Computed values

extra titanium atom in an interstitial position near the (001) Si/SiO2 boundary (atomistic model 2), 1.0 Å into the Si from interface 1, bonded to 3 O + 1 Si at charge +2, bonded to 3 O + 1 Si at charge -1 / HSE (remark: one site in one model; shallow levels aren't counted) / ground-state charge state in the p-type limit (EF at the Si VBM): 1 e / stable charge state at the Si CBM: -1 e
missing Si atom close to the HfSiO4/Si(001) heterointerface, Si region, 1.8 Å from its upper (001) boundary with HfSiO4 (interface no. 1), 4 Si in the site's first coordination shell / HISS (remark: one site in one model; shallow levels aren't counted; a nearby site is lower; a lower state of another sort isn't counted; the defect moves or rebonds away from this site; includes a wider rearrangement of the stack; its rebonding leaves an atom further out short of a bond) / ground-state charge state in the p-type limit (EF at the Si VBM): 2 e / stable charge state at the Si CBM: -2 e